We ran r2SCAN on 4H-Ag (11-20) (#194) (4.3 Å thick film) (remark: doubtful) and found that its density of states within about 0.2 eV of the Fermi level is 0.447 states/eV per atom. When the (110) surface of Nb5Se4 (I4/m) (20.9 Å film) is calculated with r2SCAN+SOC, the density of states within about 0.2 eV of the Fermi level is 0.463 states/eV per atom. We ran rVV10 on the (100) surface of Zr2Si (I4/mmm) (9.7 Å film) and found that its density of states within about 0.2 eV of the Fermi level is 1.058 states/eV per atom. We ran HSE06 on the (311) surface of L12 TaIr3 (Pm-3m) (4.7 Å film) and found that its density of states within about 0.2 eV of the Fermi level is 0.455 states/eV per atom. When a (010)-cut slab of In5P2Sb3 (ca. 9 Å thick, in the ordered crystal's own setting, outermost In sites occupied by Ga) is calculated with BEEF-vdW (remark: doubtful), the density of states within about 0.2 eV of the Fermi level is 0.563 states/eV per atom. When orthorhombic La2RhSn4 (110) (#38) (8.1 Å thick film) is calculated with r2SCAN+SOC, the density of states within about 0.2 eV of the Fermi level is 0.631 states/eV per atom. When the (10-10) surface of In5Bi (R32) (6.6 Å film) is calculated with HSE06 (remark: doubtful: the cells may differ in a second way, such as a distortion that only some of them made, so their differences needn't come from the stated change), the density of states within about 0.2 eV of the Fermi level is 0.350 states/eV per atom. We ran OFR2 on a (100)-cut slab of PdAgF4 (thickness ≈ 11 Å, indexed as {110} in the underlying tetragonal cell) and found that its density of states within about 0.2 eV of the Fermi level is 0.319 states/eV per atom. When rhombohedral Ti2CSb (11-20) (#166) (6.4 Å thick film) is calculated with HSE06, the density of states within about 0.2 eV of the Fermi level is 0.363 states/eV per atom. When a (110)-cut slab of Ag3Al7 (parent-cubic {551} orientation, with a thickness of about 12 Å) is calculated with TM, the density of states within about 0.2 eV of the Fermi level is 0.384 states/eV per atom. When orthorhombic Sc2CuSe (#63) is calculated with r2SCAN+SOC, the density of states within about 0.2 eV of the Fermi level is 0.575 states/eV per atom. We ran GAM on cubic RuPdAs (#216) and found that its density of states within about 0.2 eV of the Fermi level is 0.509 states/eV per atom and its mean Fermi velocity is 5.596 10⁵ m/s.